formula  space group  case  method  result  lab value
KO3Cl  R3m  -  r²SCAN  harmonic mean of the directional hole effective masses 3.648 m0  -
D019 V3Sn  P63/mmc  at 2 GPa  LDA  theoretical energy band gap 0.0 eV  V3Sn (A15, Pm-3n) at ambient pressure: band gap = 0 eV (a metal, no gap)